First-principles data

AuPd2CoSn2 (space group P3m1); PBEsol; single-crystal elastic constant C33: 201.9 GPa; single-crystal elastic constant C44: 21.11 GPa; polycrystalline Poisson's ratio ν (Hill average): 0.411; vL (polycrystal): 4.037 km s⁻¹; isotropic aggregate VS: 1.568 km s⁻¹; elastic Debye temperature θD: 209.6 K
Ti4MoIr3 (space group I4/mmm), lattice fixed to that of Hf4MoIr3; HSE06; single-crystal elastic constant C33: 237.8 GPa; single-crystal elastic constant C44: 50.48 GPa; polycrystalline Poisson's ratio ν (Hill average): 0.314; vL (polycrystal): 3.964 km s⁻¹; isotropic aggregate VS: 2.064 km s⁻¹; elastic Debye temperature θD: 265.3 K
HgCd2S2Se (space group P3m1); r2SCAN; single-crystal elastic constant C33: 88.88 GPa; single-crystal elastic constant C44: 13.45 GPa; polycrystalline Poisson's ratio ν (Hill average): 0.374; vL (polycrystal): 3.642 km s⁻¹; isotropic aggregate VS: 1.631 km s⁻¹; elastic Debye temperature θD: 183.1 K
ScPt6Zn (space group P4/mmm); HSE06; single-crystal elastic constant C33: 306.2 GPa; single-crystal elastic constant C44: 113.7 GPa; polycrystalline Poisson's ratio ν (Hill average): 0.327; vL (polycrystal): 4.433 km s⁻¹; isotropic aggregate VS: 2.249 km s⁻¹; elastic Debye temperature θD: 303.2 K
TeSbCl (space group P3m1); r2SCAN+D3(BJ); single-crystal elastic constant C33: 28.42 GPa; single-crystal elastic constant C44: 11.14 GPa; polycrystalline Poisson's ratio ν (Hill average): 0.259
SrCd2P2 (space group P-3m1); PBEsol; single-crystal elastic constant C33: 96.73 GPa; single-crystal elastic constant C44: 33.00 GPa; polycrystalline Poisson's ratio ν (Hill average): 0.247; vL (polycrystal): 4.528 km s⁻¹; isotropic aggregate VS: 2.624 km s⁻¹; elastic Debye temperature θD: 304.1 K
BaRu2SbP (space group I4mm); r2SCAN; single-crystal elastic constant C33: 74.84 GPa; single-crystal elastic constant C44: 33.73 GPa; polycrystalline Poisson's ratio ν (Hill average): 0.284; vL (polycrystal): 4.237 km s⁻¹; isotropic aggregate VS: 2.327 km s⁻¹; elastic Debye temperature θD: 273.7 K
NiS2 (space group P63mc); HSE06+D3(BJ); single-crystal elastic constant C33: 50.81 GPa; single-crystal elastic constant C44: 20.42 GPa; polycrystalline Poisson's ratio ν (Hill average): 0.268
SrCd4Ge3 (space group P4/mmm); r2SCAN; single-crystal elastic constant C33: 76.59 GPa; single-crystal elastic constant C44: 27.35 GPa; polycrystalline Poisson's ratio ν (Hill average): 0.335; vL (polycrystal): 3.510 km s⁻¹; isotropic aggregate VS: 1.750 km s⁻¹; elastic Debye temperature θD: 203.6 K
Ni4Ag5 (space group I4/mmm), lattice fixed to that of Ni4Cu5; r2SCAN; single-crystal elastic constant C33: 562.5 GPa; single-crystal elastic constant C44: 199.9 GPa; polycrystalline Poisson's ratio ν (Hill average): 0.380; vL (polycrystal): 6.978 km s⁻¹; isotropic aggregate VS: 3.071 km s⁻¹; elastic Debye temperature θD: 464.4 K
ScNi2TaO6 (space group R3); r2SCAN; single-crystal elastic constant C33: 284.5 GPa; single-crystal elastic constant C44: 88.90 GPa; highest spin magnetic moment among all atomic sites: 1.630 μB; polycrystalline Poisson's ratio ν (Hill average): 0.314; vL (polycrystal): 6.681 km s⁻¹; isotropic aggregate VS: 3.477 km s⁻¹
BeCdSe2 (space group I-42d); HSE06; single-crystal elastic constant C33: 80.56 GPa; single-crystal elastic constant C44: 40.36 GPa; polycrystalline Poisson's ratio ν (Hill average): 0.292; vL (polycrystal): 4.476 km s⁻¹; isotropic aggregate VS: 2.427 km s⁻¹; elastic Debye temperature θD: 287.3 K
MgPd6In (space group P4/mmm); HSE06 (remark: doubtful: the k-mesh, or the interpolation on it, may be too coarse); single-crystal elastic constant C33: 155.2 GPa; single-crystal elastic constant C44: 59.77 GPa
KCuH3 (space group P63/mmc); HSE06 (remark: doubtful: the run may have ended in a false, metastable or unconverged electronic or spin state); single-crystal elastic constant C33: 152.5 GPa; single-crystal elastic constant C44: 9.18 GPa
Ta2W2Cu (space group I4/mmm); HSE06; single-crystal elastic constant C33: 287.2 GPa; single-crystal elastic constant C44: 97.58 GPa; polycrystalline Poisson's ratio ν (Hill average): 0.351; vL (polycrystal): 4.574 km s⁻¹; isotropic aggregate VS: 2.190 km s⁻¹; elastic Debye temperature θD: 291.0 K
FeRh2Ga3 (space group P4/mmm); HSE06; single-crystal elastic constant C33: 359.1 GPa; single-crystal elastic constant C44: 102.4 GPa; polycrystalline Poisson's ratio ν (Hill average): 0.287; vL (polycrystal): 5.880 km s⁻¹; isotropic aggregate VS: 3.213 km s⁻¹; elastic Debye temperature θD: 455.8 K